{"compound": "Sc4Ag2CuAl intermetallic", "space_group": "R-3m", "system": "(11-20) surface plane, d_slab = 11.8 Å", "method": "hybrid DFT (HSE06)", "work function φ [eV]": 3.7}